Simulation summary

tetragonal cadmium lead oxide CdPbO2 [P4mm] by LDA -> formation energy -0.99 eV per atom
tetragonal intermetallic CuInSn [I4mm] by LDA (remark: doubtful: it includes the strain energy of another functional's geometry) -> formation energy 0.12 eV per atom
trigonal gallium indium arsenide GaInAs2 [P3m1] by PET-OMAD-S (machine-learned potential) -> formation energy -0.22 eV per atom
trigonal In5BN6 [P3m1] by LDA (remark: doubtful: it includes the strain energy of another functional's geometry) -> formation energy -0.08 eV per atom
monoclinic hafnium titanium oxide Hf3TiO8 [P2/m] by MACE-MPA-0 (machine-learned potential) -> formation energy -3.56 eV per atom
tetragonal Sn2SrCaHf4O12 [I4/mmm] by LDA (remark: doubtful) -> formation energy -3.15 eV per atom
monoclinic SiSI2 [C2/m] by PET-OMAD-S (machine-learned potential) (remark: doubtful: it includes the strain energy of another functional's geometry) -> formation energy -0.09 eV per atom
tetragonal Hg2ZnS2Se [I-4m2] by PBEsol -> formation energy -0.36 eV per atom